crystal & case & functional & remark & result \\
\hline
4H-SiC & C-Mg pair ($\mathrm{C_{i}}$–$\mathrm{Mg_{Si}}$), quasi-cubic (k) Si site, total magnetic moment 0 μB for q = +2 and 1 μB for q = +1, metastable configuration for q = +1 & HSE06 & the same atoms are lower as another defect; such values missed their lab check & photoluminescence linewidth at 0 K for recombination of a conduction-band electron with the defect in charge state +2 0.38 eV \\
the reaction SiHCl3* → SiHCl2* + Cl* on Si-terminated CoSi2(111) precovered with 1.3 iPr-amd per nm² & 1.49 nm² cell, iPr-amd: N,N'-diisopropylacetamidinate & rev-vdW-DF2 & this method missed its lab check on clean surfaces' barriers; the clean surface's cell may differ in width; it binds differently on the clean surface & E$_{TS}$(covered) − E$_{TS}$(clean), both relative to the gas phase -0.09 eV \\
manganese replacing aluminum at a Σ9 (221)/[1-10] symmetrical tilt grain boundary in RuAl with the CsCl structure & solute coverage of 1.25 nm⁻² & LDA & the solute's site lies off the boundary plane & Mn solute magnetic moment 2.62 μ_B \\
Be-doped Si$_{3}$Ge (P-4m2, 6.25% of Ge sites substituted, 7.5×10²⁰ cm⁻³) & non-SOC calculation, ordered alloy host at its undoped r2SCAN lattice constants, periodic neutral impurity array & LAK on r2SCAN geometries & the same calculation in HSE06 missed its lab check & calculated E$_{g}$(charged) − E$_{g}$(neutral) for the undoped host with as many holes in jellium 0.030 eV; m*$_{h}$,opt of the undoped host at matched carrier density with jellium compensation 0.391 m₀; bare plasma frequency ω$_{p}$ of the pristine host at equal hole density in a uniform neutralising background 2.30 eV \\